Calculated properties

Compound & Case & Method & Remark & Energy of the solute at its most stable segregation site minus that on a substitutional site in bulk Al$_{3}$Sc [eV] \\
\hline
Cl substituting for Al at the Σ5 (310)[001] symmetric tilt grain boundary in L1_2-Al$_3$Sc & area per solute atom of 1.06 nm² & DFT-r2SCAN & not checked against measurements & -2.08 \\